First-principles data

VASP (PBE) gives Sn in Cu at 325 °C a solute-vacancy binding energy of 0.393 eV, an exchange barrier of 0.372 eV, a solute's relaxation volume of 11.8 Å³ and a log10 of the solute's D in cm²/s of -14.76.
Our DFT code (LDA) predicts that a dilute solid solution of antimony in silver held at 250 °C and −0.5 GPa (remark: positive pressure is hydrostatic tension) has a solute-vacancy binding energy of 0.399 eV, an exchange barrier of 0.546 eV, an attempt frequency of 2.33 THz and a log10 of the solute's D in cm²/s of -17.72.